[optB86b-vdW] MgNb₂Sc (#123) (remark: doubtful: the average over energy may be far from the value at the Fermi level itself, and can even change the other way): density of states within about 0.2 eV of the Fermi level = 1.153 states/eV per atom
[PET-OMAD-S (machine-learned potential)] TaVNi6 (Cmmm), +3% uniaxial strain along [100]: energy relative to the unstrained cell = 8.501 meV/atom, uniaxial stress, positive in tension = 7.705 GPa
[HSE06+D3(BJ)] Bi₂S₂Se (#166), -0.8% uniaxial strain along [1-100]: lowest optical phonon at the zone centre (negative if imaginary) = 46.02 cm⁻¹
[DFT-HSE06] HfNb₇Ta (#8): formation energy = 0.04 eV per atom